Computed values

crystal; space group; system; theory; remark; result
(101)-oriented alpha-cristobalite SiO2 with a silanol number of 4.9 OH/nm2 (all single silanols); -; "reaction O-AlBr2* + H2O → O-AlBr(OH)* + HBr (co-reactant's ligand exchange; following O-H* + AlBr3 → O-AlBr2* + HBr; the grafted Al is bonded to one O and one OH of the surface), simulation box cross-sectional area: 1.63 nm2"; HSE06-D3(BJ)//r2SCAN+rVV10; "not checked against measurements; includes a rearrangement of the surface"; energy of adsorption of the unreacted species (exothermic taken as negative) -1.06 eV
bare monoclinic ZrO2(-111); -; Mo atom (bonded to O and 4 Cl, and to O of the surface) of intact adsorbed MoOCl4, coverage 0.75 per nm²; PBEsol ΔSCF on r2SCAN+rVV10 geometries; "its lab check passed, but had no case like this; partly dissociated, with a bond stretched by over 18%; its calibration, in a metal, may not carry over; less sure, as electrons probably drifted into a level that the hole pulls down; functionals disagree widely; less sure for a transition metal in a compound"; Mo 3d5/2 core-level binding energy (CLBE, from the surface's pre-adsorption vacuum level, aligned to one measured peak) 237.19 eV
reaction HfH(NH2)CpCl* → HfHCpCl* + NH2* on Hf/N-terminated HfN(100); -; -; rev-vdW-DF2; this method puts whole depositions too far uphill; ΔrE for separately adsorbed species 0.73 eV
Ge(111) with a monolayer of H (one on each outermost Ge atom); -; "etch step (*Ge)GeF3 + HF(g) + H2O(g) → *GeH + GeF4(g) + H2O(g) (HF breaking the last Ge-Ge back bond, with H2O as the proton's relay; once the site has reacted with 2 HF), simulation box with 1.25 nm² in-plane area"; transition-state theory on r2SCAN+rVV10; "this method missed its lab check on barriers; a barrierless path may exist; a lower path may exist; other bonds change too; the products lie above the transition state"; "log10 of the forward rate constant (s⁻¹) at 25 °C, starting from the adsorbed reactant -18.9; log10 of the forward rate constant (s⁻¹) at 250 °C, starting from the adsorbed reactant -5.9; log10 of the forward rate constant (s⁻¹) at 600 °C, starting from the adsorbed reactant 1.2"
oxygen-transfer redox reaction PtCl2(CO)2(g) + N2O(g) → PtOCl2(CO)2(g) + N2(g); -; -; ωB97X-D3(BJ); -; "entropy of activation at 298 K and 1 bar relative to the separated reactants on the triplet path -119.4 J/(mol K); zero-point vibrational energy (ZPVE) contribution to the enthalpy of activation from the isolated reactants on the triplet surface -10.4 kJ/mol"
aqueous cleavage of the Si-Si bond of Si(OH)3-SiH2CH3 (a cluster model of carbon-doped silicon) by F⁻; -; with 3 extra explicit water molecules and 1 M etchant, via an associative route; ωB97M-V/C-PCM//B3LYP-D4; this method missed its lab check; "overall free-energy barrier ΔG‡ (25 °C, largest climb from the reactants or any earlier minimum) 64.6 kJ/mol; log10 k (Eyring, per bond, k in s⁻¹, 25 °C, 1 M etchant) 1.5"
titanium(III) nitride; Fm-3m; close-packed B-type step (triangular microfacet) on the N-terminated (111) surface, 1 ML high, unreconstructed; LDA on rescaled PBEsol geometries; "the same calculation in r2SCAN+rVV10 missed its lab check; may include a rearrangement that the flat terrace's cell can't make; the unreconstructed terrace may be unstable against steps"; E_step per unit length (extrapolated to L → ∞ from terrace widths L = 6.0–13.8 Å) -276.7 meV/Å
amorphous Al2O3 with 7.2 OH per nm²; -; "surface Al atom (bonded to 4 O, and to O of the adsorbate; 1.7 Å below the adsorbate-free surface's top heavy atom) beside intact adsorbed Hf(OtBu)4, coverage 0.45 per nm²"; r2SCAN ΔSCF on r2SCAN+rVV10 geometries; "its lab check passed, but had no case like this; one small patch, and a learned potential made the glass; the surface is metastable, as it has a lower form; partly dissociated, with a bond stretched by over 18%; its calibration, in a metal, may not carry over; a bond of the surface opens"; Al 2p3/2 core-level binding energy (CLBE, from the surface's pre-adsorption vacuum level, aligned to one measured peak) 79.60 eV
gallium mononitride; -; gallium-site manganese adjacent to nitrogen-site fluorine, charge +2, spin 2, about Cs symmetry, nucleus: Ga with 4 N at 1.94 to 1.97 Å, 3.3 Å from the atom with the most spin; HSE06; the isotropic part lacks core polarization; "A_iso(⁶⁹Ga) 16.6 MHz; axial hyperfine coupling constant b of ⁶⁹Ga (with A∥ = a + 2b) 0.97 MHz"
CH3CCH on the Si/Ti-terminated (0001) surface of Ti5Si3; -; -; r2SCAN+rVV10//rev-vdW-DF2; "the same calculation in rev-vdW-DF2 missed its lab check on binding energies; run without spin, with rev-vdW-DF2's change with spin added; the program warned about an electronic state"; "G_ads (harmonic), 10 Pa, 200 °C -3.20 eV; G_ads (harmonic), 10 Pa, 300 °C -2.91 eV; G_ads (harmonic), 10 Pa, 400 °C -2.63 eV"
RhCl(CO)2 adsorbed on Si-terminated MnP-type RhSi(011) (axes b < a < c) precovered with 3.8 N(CH3)2 per nm²; -; 1.58 nm² cell; rev-vdW-DF2; "this method missed its lab check on clean surfaces; it may split as it lands"; ΔΔE_ads vs. clean surface (positive = weaker binding) 0.19 eV
amorphous Ga-Zn oxide (Ga:Zn = 1:1); -; "O atom (of a hydroxyl; neighbours Ga at 1.98 Å (which has 5 O), Zn at 1.98 Å (4 O), Zn at 2.00 Å (4 O); H at 1.019 Å; 1.02 Å from the defect) at interstitial H (charge +1; as a hydroxyl; nearest metals Zn at 2.3 Å, Ga at 2.3 Å, Zn at 2.4 Å, Ga at 2.6 Å and Ga at 2.6 Å)"; r2SCAN ΔSCF; "a learned potential made the glass; without the cell's charged background, about 0.2 eV higher per unit of positive charge"; O 1s binding energy relative to the average for oxygen in the defect-free film 1.05 eV